DFT results

formula & space group & theory & result \\
\hline
1T-HfS2 & P-3m1 & r2SCAN0 & theoretical minimum direct band gap 3.709 eV \\
RhPt5 & C2/m & BEEF-vdW & N(E) within ~0.2 eV of E$_{F}$ 2.003 states/eV per atom \\